Simulation summary

Ta2SiC in R-3m by LDA → V/N 13.5 A^3/atom
NaCaScF6 in P3 by r2SCAN (remark: doubtful) → hole effective mass mh* harmonically averaged over directions 4.652 m0
Nb2TiSiC4 in P3m1, +2.4% uniaxial strain along [11-20], other dimensions held by r2SCAN → calculated energy gap 0.00 eV
Mg2La4TlGaN2 in I4/mmm by r2SCAN+D3(BJ)-ATM+SOC → formation energy -0.87 eV atom⁻¹
NiPtCu8 in P4/m by r2SCAN+rVV10+SOC (remark: doubtful) → N(E) within ~0.2 eV of EF 0.435 states/eV per atom
Hf2Pb in I4/mcm by PET-OMat-S (machine-learned potential) → formation energy 0.05 eV atom⁻¹
rutile CrO2 in P42/mnm by PBEsol (remark: not the ground state) → density 4.998 g/cc, average nearest-neighbor distance ⟨dNN⟩ 1.879 Å, lattice constant a 4.419 Å, lattice constant c 2.858 Å, average distance from the Cr site to its 6 nearest neighbors 1.888 Å; vs measured: density 4.8 g/cm³ (powder), a = 4.42, c = 2.92 Å (rutile)
TeN2 in Fd-3m by PET-OMAD-S (machine-learned potential) → V/N 31.2 A^3/atom
Sc4PAsBi2 in P2/m by r2SCAN+SOC → N(E) within ~0.2 eV of EF 0.250 states/eV per atom
Zr4MoPd in P4/mmm by HSE06 → N(E) within ~0.2 eV of EF 0.994 states/eV per atom
Ga3AlPN3 in Pm, under uniaxial strain of +0.8% in the [100] direction by r2SCAN → lattice constant a 5.469 Å, lattice parameter b 3.317 Å, lattice constant c 5.794 Å, density 4.885 g/cc, average nearest-neighbor distance ⟨dNN⟩ 1.997 Å, minimum distance from P to its nearest neighbors 2.212 Å
MgGa2Se4 in I-42m by PBEsol → G_VRH 18.33 GPa, isotropic Young's modulus in the Voigt–Reuss–Hill (VRH) scheme 47.55 GPa, elastic stiffness c11 61.54 GPa, elastic stiffness c12 46.82 GPa, elastic stiffness c13 25.27 GPa